| Formula | Symmetry | Theory | Computed VBM–CBM gap [eV] |
|---|---|---|---|
| Pd$_{2}$SeO$_{6}$Te | No. 6 | HSE06 hybrid DFT | 2.45 |